Sc2Se3 (scandium sesquiselenide), freestanding sheet, 2L, θ = 0°, Se aligned over a deeper Se atom
functional: HSE06+D3
calculated energy gap: 2.29 eV

tetragonal AuAg2S2 (space group I4/mmm)
functional: MS0
ΔEf: 0.01 eV atom⁻¹

tetragonal TaAgCu2 (space group I4/mmm)
functional: v2-sregTM
DOS near EF (about ±0.4 eV): 0.395 states/eV per atom

trigonal Ca2MgH6 (space group P-3m1)
functional: DFT (r2SCAN)
conduction-band effective mass: 0.49 m0

monoclinic HfZrTi2Te8 (space group P2/m), 1:1 superlattice
functional: OFR2
remark: doubtful: the k-mesh, or the interpolation on it, may be too coarse
DOS near EF (about ±0.4 eV): 0.413 states/eV per atom

Y2PdPb (space group P21/m)
functional: DFT (r2SCAN)
DOS near EF (about ±0.4 eV): 0.410 states/eV per atom

monoclinic InSeS (space group C2/m)
functional: AFQMC
cohesive energy: 3.328 eV atom⁻¹

Ca4Co3Ir3Pb2 (space group R-3m), 1 + 1 superlattice
functional: DFT (PBEsol)
ΔEf: -0.05 eV atom⁻¹

orthorhombic Ag2AlGaS4 (space group P2221), 2:2 superlattice
functional: EV93
conduction-band effective mass: 0.25 m0

antiperovskite Sr3SnO (space group Pm-3m)
functional: SevenNet-0 (machine-learned potential)
ΔEf: -1.55 eV atom⁻¹

orthorhombic V2Ru2CoNiPt2 (space group Pmmm), 2:2 superlattice
functional: DFT-LDA
calculated energy gap: 0.00 eV

Ba8PbGeP2 (space group P4/mmm), 1 + 1 superlattice
functional: DFT (PBEsol)
ΔEf: -0.67 eV atom⁻¹